At the hybrid DFT (HSE06) level, indium-site tin (Sn_In) in InZr2N in No. 194 (1 in every 8 substituted) shows a density of states within about 0.4 eV of the Fermi level of 0.324 states/eV per atom.
At the r2SCAN+D3(BJ) level, the (0001) surface of Sc3S2 in R-3c (8.8 Å film) shows a density of states within about 0.2 eV of the Fermi level of 1.059 states/eV per atom.
According to hybrid DFT (HSE06), indium-site molybdenum (Mo_In) in cubic indium(III) arsenide in No. 216 (1 in every 16 substituted) has a calculated widest gap near the Fermi level of 0.649 eV and a calculated gap between filled and empty levels of 0.000 eV. Experiment gives undoped InAs (F-43m) a band gap of 0.36 eV (300 K).
According to DFT-LDA, Pt substituting for Co in Heusler TiCo2Al in Fm-3m (1 in 16) (remark: doubtful: it includes the strain energy of another functional's geometry) has a substitution energy of -0.28 eV.